Q: What does HSE06-D3//r2SCAN+rVV10 give for H2S on the bare p(2×2)-reconstructed Ge(100) surface with buckled dimers (coverage 0.78 per nm², intact) (remark: the same calculation in r2SCAN+rVV10 missed its lab check)?
A: The adsorption energy, negative when adsorption is favourable is -0.84 eV.

Task: estimate the r2SCAN on r2SCAN+rVV10 geometries result for an O atom (in C8H19MoN2O; bonded to H and Mo; accepting an H bond from O) of the adsorbed product of the step O-Mo(NtBu)2(NMe2)* + H2O → O-Mo(NtBu)2(OH)* + HNMe2 (earlier: Mo(NtBu)2(NMe2)2 binds at O-H and loses NMe2 as HNMe2) on (101) surface of α-cristobalite SiO2 with a single-silanol density of 4.9 nm⁻² (coverage 0.61 per nm²) (remark: the product may have lower forms).
Answer: ground-state Bader charge of O -1.21 e, Bader atomic charge q(O) in the core-hole final state, hole charge counted -0.81 e and Bader electron gain ΔN of the adsorbate in response to core ionization (overestimates the transferred charge) 0.15